{"formula": "Pd3PtZn4", "sg": "Pmmm", "xc": "DFT-r2SCAN", "C_abs/V of a small sphere in water (400–700 nm) [μm²/μm³]": 26, "C_abs/V of a small sphere in water (700–1350 nm) [μm²/μm³]": 4.5}
{"formula": "tetragonal Ca2Pt3GeSi4", "sg": "P-4m2", "xc": "DFT-r2SCAN", "C_abs/V of a small sphere in water (400–700 nm) [μm²/μm³]": 22, "C_abs/V of a small sphere in water (700–1350 nm) [μm²/μm³]": 5.6}
{"formula": "TiNb3Mn4", "sg": "P4/mmm", "xc": "DFT-r2SCAN", "C_abs/V of a small sphere in water (400–700 nm) [μm²/μm³]": 6.8, "C_abs/V of a small sphere in water (700–1350 nm) [μm²/μm³]": 2.7}
{"formula": "orthorhombic KNp2Se6", "sg": "Immm", "xc": "r²SCAN+rVV10", "C_abs/V of a small sphere in water (400–700 nm) [μm²/μm³]": 4.7, "C_abs/V of a small sphere in water (700–1350 nm) [μm²/μm³]": 2.9}
{"formula": "tetragonal MnFePd6", "sg": "P4/mmm", "xc": "DFT-r2SCAN", "C_abs/V of a small sphere in water (400–700 nm) [μm²/μm³]": 13, "C_abs/V of a small sphere in water (700–1350 nm) [μm²/μm³]": 3.7}
{"formula": "trigonal La3PSe2", "sg": "P-3m1", "xc": "r²SCAN+rVV10", "C_abs/V of a small sphere in water (400–700 nm) [μm²/μm³]": 12, "C_abs/V of a small sphere in water (700–1350 nm) [μm²/μm³]": 28}
{"formula": "tetragonal Mg4TaPd15", "sg": "P4/mmm", "xc": "DFT-r2SCAN", "C_abs/V of a small sphere in water (400–700 nm) [μm²/μm³]": 15, "C_abs/V of a small sphere in water (700–1350 nm) [μm²/μm³]": 5.4}
{"formula": "rhombohedral CaAg2Zn9", "sg": "R-3m", "xc": "DFT-r2SCAN", "C_abs/V of a small sphere in water (400–700 nm) [μm²/μm³]": 10, "C_abs/V of a small sphere in water (700–1350 nm) [μm²/μm³]": 3.2}
{"formula": "orthorhombic LaRhAs2", "sg": "Cmcm", "xc": "DFT-r2SCAN", "C_abs/V of a small sphere in water (400–700 nm) [μm²/μm³]": 16, "C_abs/V of a small sphere in water (700–1350 nm) [μm²/μm³]": 7.2}
{"formula": "NbVB", "sg": "I4/mmm", "xc": "DFT-r2SCAN", "C_abs/V of a small sphere in water (400–700 nm) [μm²/μm³]": 12, "C_abs/V of a small sphere in water (700–1350 nm) [μm²/μm³]": 4.4}
{"formula": "monoclinic Au8Zn2Sn", "sg": "C2/m", "xc": "DFT-r2SCAN", "C_abs/V of a small sphere in water (400–700 nm) [μm²/μm³]": 21, "C_abs/V of a small sphere in water (700–1350 nm) [μm²/μm³]": 3.3}
{"formula": "hexagonal Ta3SiS6", "sg": "P6_3/mcm", "xc": "DFT-r2SCAN", "C_abs/V of a small sphere in water (400–700 nm) [μm²/μm³]": 7.0, "C_abs/V of a small sphere in water (700–1350 nm) [μm²/μm³]": 3.1}